Calculated properties

crystal; space group; system; method; result
cubic AuK4Cl3; Pm-3m; substitutional Te impurity at the Cl site, 1 in 12; r2SCAN; total magnetic moment per cell 1 μ_B
B5N2PAs2; Cm; neutral N vacancy (site 1 of 2), 30-atom cell, from the pure elements; r2SCAN+rVV10; formation energy 4.22 eV